DFT results

## Cd4Te3S [Cm, No. 8]
DFT-PBEsol results
average bond length from S to its 4 closest atoms: 2.591 angstrom
average bond length from Te to its 4 closest atoms: 2.796 angstrom